Ca2SSe (I-42d)
functional: PBEsol
formation energy: -1.80 eV/atom

C52H46O4 (P-1)
functional: rVV10
remark: doubtful: the cell isn't fully relaxed
formation energy: -0.13 eV/atom

Cs1 Mo2 O8 Sc1 (P-3m1)
functional: PBEsol
formation energy: -2.49 eV/atom

P1 Pd5 Sn1 (P4/mmm)
functional: PBEsol
formation energy: -0.59 eV/atom

Na2BrI (P4/mmm)
functional: r²SCAN
formation energy: -1.74 eV/atom

Ga1 Ge1 Sc1 (Cmcm)
functional: MS1
remark: doubtful: it includes the strain energy of another functional's geometry
formation energy: -0.58 eV/atom

Ga1 Ru3 (Pm-3m)
functional: SevenNet-0 (machine-learned potential)
formation energy: -0.01 eV/atom

Ag3 O1 P1 Se3 (Cm)
functional: LDA
remark: doubtful: it includes the strain energy of another functional's geometry
formation energy: -0.31 eV/atom

Cs3 F1 H2 (I4/mmm)
functional: PET-MAD-S 1.6 (machine-learned potential)
formation energy: -1.11 eV/atom

As2 Cs1 Mg3 P1 Zn1 (Pmm2)
functional: r2SCAN+rVV10
remark: doubtful: it includes the strain energy of another functional's geometry
formation energy: -0.72 eV/atom

Cd1 Pb2 Sn1 Te4 (P2/m)
functional: HSE06
remark: doubtful: it includes the strain energy of another functional's geometry
formation energy: -0.39 eV/atom

Ni1 Pt1 Si2 Ti2 (R3m)
functional: HSE06
remark: doubtful: it includes the strain energy of another functional's geometry
formation energy: -0.95 eV/atom

Al2 Cd3 Sr1 (P6/mmm)
functional: PBEsol+D3(BJ)
formation energy: -0.12 eV/atom

Al1 Cu1 Ir1 Zr1 (P-43m)
functional: r²SCAN
formation energy: -0.65 eV/atom

Sc2TiIn (P4/mmm)
functional: PET-OMat-S (machine-learned potential)
formation energy: -0.19 eV/atom

Cd1 Ni1 Pd1 Sc1 (F-43m)
functional: LDA
formation energy: -0.52 eV/atom

Ge3 S4 Zn1 (R-3m)
functional: PBEsol
formation energy: -0.34 eV/atom

Br3 Cl1 Cu1 Ga1 (P1)
functional: PBEsol
formation energy: -0.83 eV/atom

La3 Lu2 O9 Y1 (P3m1)
functional: MACE-MPA-0 (machine-learned potential)
formation energy: -3.61 eV/atom

Hf3Zr2O10 (R-3m)
functional: r²SCAN
formation energy: -3.81 eV/atom

Ag1 Bi1 Se4 Si1 (I-4)
functional: HSE06
formation energy: -0.34 eV/atom

Co1 Re1 S4 (Cmmm)
functional: RPA@r2SCAN
formation energy: -0.28 eV/atom

C4 Hf5 P1 (Immm)
functional: HSE06
formation energy: -1.04 eV/atom

Y3ScAl4O12 (Pm)
functional: rev-vdW-DF2
remark: doubtful: it includes the strain energy of another functional's geometry
formation energy: -3.58 eV/atom

Ag2 Bi2 Cu1 Fe1 O8 (P-4)
functional: PBEsol
formation energy: -0.61 eV/atom

Au2 Co1 Mg3 (P4/mmm)
functional: PBEsol
formation energy: -0.30 eV/atom

ordered Hf0.5Ti0.5In2Al3 (I-42m)
functional: PET-MAD-S 1.6 (machine-learned potential)
formation energy: -0.14 eV/atom

Ba2HgSe2F2 (P-4m2)
functional: HSE06
formation energy: -2.49 eV/atom

AuTaNbSb3 (I212121)
functional: PBEsol
formation energy: -0.16 eV/atom

As1 Cl3 Hg3 (Pm)
functional: PBEsol
formation energy: -0.44 eV/atom

MgLi2PbS4 (I-42m)
functional: PBEsol
formation energy: -0.90 eV/atom

Mg5HgSSe5 (R3)
functional: r²SCAN
formation energy: -1.29 eV/atom